hydroxyl-covered β-Ga2O3(010) slab with 5.8 terminal and 5.8 bridging OH per nm² of surface, C atom (in CH2Ga; bonded to 2 H and Ga, and to Ga of the surface) of the adsorbed product of the step O-GaMe2* → O-Ga(CH2)* + CH4 (earlier: GaMe3 binds at O-H and loses Me as CH4), areal coverage of 0.73 per square nanometer by PBEsol ΔSCF on r²SCAN+rVV10 geometries (remark: its lab check passed, but had no case like this; the product may have lower forms) → core-level C 1s binding energy (from the vacuum level of the adsorbate-free surface, calibrated to one measured line) 288.36 eV
bare Pt(111), C atom (bonded to O and 2 C, and to Pt of the surface) of intact adsorbed acetylacetone (enol), coverage 0.94 per nm² by RPBE ΔSCF on r²SCAN+rVV10 geometries (remark: its lab check passed, but had no case like this) → core-level C 1s binding energy (from the Fermi level, calibrated to one measured line) 285.32 eV
bare Ge(100) slab with p(2×2) dimer buckling, C atom (bonded to 3 H and Al, and to Ge of the surface) of intact adsorbed AlMe3, areal coverage of 0.78 per square nanometer by PBEsol ΔSCF on r²SCAN+rVV10 geometries (remark: its lab check passed, but had no case like this; at best metastable, as a reacted form is lower) → core-level C 1s binding energy (from the vacuum level of the adsorbate-free surface, calibrated to one measured line) 289.28 eV
bare monoclinic HfO2(-111), C atom (in C4H9O; bonded to 3 H and C; one of 3 alike) of reacted tBuOH (split into C4H9O (on Hf) and H (on O)), coverage 0.76 per nm² by HSE06 ΔSCF on r²SCAN+rVV10 geometries (remark: its lab check passed, but had no case like this; other products may be lower) → core-level C 1s binding energy (from the vacuum level of the adsorbate-free surface, calibrated to one measured line) 289.95 eV